- CaLa2ZrO6 (No. 146): optB86b-vdW volume per atom 14.9 Å³ per atom